DFT results

r2SCAN predicts that LuCrSeS (Cm) has a mh* along the heaviest direction of 2.67 m_0, a vertical energy spacing from the valence band edge to the next band below of 0.26 eV, a minimum CB to CB+1 separation ΔE_min around the CBM of 0.70 eV and a minimum energy spacing between the highest and second-highest valence bands near the band edge of 0.23 eV.